First-principles data

The neutral point defect V_Se in Ba₂GeSe₄ (P2₁/m) (selenium-rich environment) was studied in r²SCAN+rVV10, where its defect formation energy equals 1.7 eV.
A neutral Si vacancy in alpha-SrSiO3 (C2/c) (Si-rich) was studied in r²SCAN+rVV10, where its defect formation energy equals 11.8 eV.
Within r²SCAN, the neutral point defect V_Zn in Mg₃ZnS₄ (P3m1) (zinc-rich environment) is found to have a defect formation energy of 4.7 eV.
A neutral O vacancy in Y2Sc4O9 (P-3c1) (O-rich) was studied in r²SCAN, where its defect formation energy equals 7.0 eV.
Within r²SCAN+rVV10, the neutral point defect V_Cd in Cd₅Te₄Se (P3m1) (cadmium-rich environment) is found to have a defect formation energy of 2.6 eV.
Within r²SCAN, the neutral point defect V_Ag in Ag₃Ge₅P₆ (I4̄3m) (silver-rich environment) is found to have a defect formation energy of 1.0 eV.
A neutral Pt vacancy in L12 Pt3Sn (Pm-3m) (Pt-rich) was studied in LDA, where its defect formation energy equals 0.7 eV.
The neutral point defect V_O in spinel CdIn₂O₄ (oxygen-rich environment) was studied in r²SCAN, where its defect formation energy equals 4.0 eV.
Within r²SCAN+rVV10, the neutral point defect V_Te in Cu₂GeTe₃ (Imm2) (tellurium-rich environment) is found to have a defect formation energy of 1.5 eV.
The neutral point defect V_O in Ca₂RuO₄ (P2₁/c) (oxygen-rich environment) was studied in r²SCAN, where its defect formation energy equals 3.8 eV.
The neutral point defect V_K in K₂AuSb (Cmcm) (potassium-rich environment) was studied in r²SCAN, where its defect formation energy equals 1.6 eV.
Within r²SCAN, the neutral point defect V_Bi in BaPdBi (Pnma) (bismuth-rich environment) is found to have a defect formation energy of 1.4 eV.
A neutral Ga vacancy in Dy2Au3Ga5 (Cmc21) (Ga-rich) was studied in r²SCAN, where its defect formation energy equals 1.1 eV.
The neutral point defect V_N in SrCeN₂ (R3̄m) (nitrogen-rich environment) was studied in r²SCAN, where its defect formation energy equals 3.0 eV.
Within r²SCAN, the neutral point defect V_Cu in CuHg₂InSe₄ (Cm) (copper-rich environment) is found to have a defect formation energy of 0.6 eV.
Within r²SCAN, a neutral O vacancy in YVO3 (Pnma) (O-rich) is found to have a defect formation energy of 6.2 eV.
The neutral point defect V_N in Ca₂LaN (P4/nmm) (nitrogen-rich environment) was studied in r²SCAN+rVV10, where its defect formation energy equals 3.3 eV.
A neutral Zn vacancy in PdZnIn (Cmcm) (Zn-rich) was studied in r²SCAN, where its defect formation energy equals 0.9 eV.
The neutral point defect V_Te in Cu₂ZnSiTe₂S₂ (C2) (tellurium-rich environment) was studied in r²SCAN, where its defect formation energy equals 2.2 eV.
Within r²SCAN, a neutral Se vacancy in CdAlAsSe (R3m) (Se-rich) is found to have a defect formation energy of 2.7 eV.
Within r²SCAN+rVV10, a neutral Zn vacancy in MgZnSe2 (P-4m2) (Zn-rich) is found to have a defect formation energy of 4.3 eV.
Within r²SCAN, the neutral point defect V_Co in Hf₆Co₇Al₁₆ (Fm3̄m) (cobalt-rich environment) is found to have a defect formation energy of 1.4 eV.
The neutral point defect V_Zr in Zr₂CuGe₂ (C2/m) (zirconium-rich environment) was studied in r²SCAN, where its defect formation energy equals 3.0 eV.
The neutral point defect V_N in ScZr₅N₆ (C2/m) (nitrogen-rich environment) was studied in r²SCAN, where its defect formation energy equals 3.8 eV.